[MACE-MPA-0 (machine-learned potential)] Pt2Nb5Ta3 (space group Amm2): average volume per atom = 17.6 Å³ per atom